Calculations on ordered WSe1.25S0.25Te0.5 (space group Cm) with r2SCAN+rVV10 (remark: doubtful) yield a hole mass (harmonic mean over directions) of 0.631 m_e.
With PBEsol, we obtain for AsIn4NP2 (space group R3m) (2 GPa) a lowest optical phonon at the zone centre (negative if imaginary) of 32.89 cm⁻¹.
Calculations on AsBaPS8Ti (space group P3) with PBEsol+DMFT yield a computed band gap of 0.87 eV.
With r2SCAN, we obtain for ordered Ga0.5Al0.5BP2 (space group Pm) (-2.4% (100) biaxial strain, out-of-plane dimension fixed) an energy relative to the unstrained cell of 18.13 meV/atom and a mean in-plane stress, positive in tension of -7.998 GPa.